First-principles data

## CoPd (R-3m)
DFT (PBE) results
electronic density of states near the Fermi level (within about 0.2 eV): 1.067 states/eV per atom
average Fermi velocity: 3.206 10⁵ m/s
spin polarization near the Fermi level: -63.75 %
maximum atom-resolved spin moment: 1.855 μB
orientationally averaged unscreened plasma frequency: 6.133 eV
basal-plane Drude plasma energy ħω_p: 6.577 eV
experiment: CoPd (phase not stated): ordered moment 1.97 μB (for Co, neutron diffraction)

## MgSnO2 (P4mm, tetragonal)
DFT-LDA results
remark: doubtful: it includes the strain energy of another functional's geometry
heat of formation: -2.0 eV/atom

## MgZn2Te3 (P-4m2, tetragonal), +4.5% [100]/[001] shear strain
DFT (PBE) results
reciprocal of the direction-averaged inverse hole effective mass: 0.288 m0

## γ-CuBr, +2% [111] uniaxial strain, lateral dimensions fixed
optB86b-vdW results
softest optical mode frequency at q = 0 (negative if unstable): 122.2 cm-1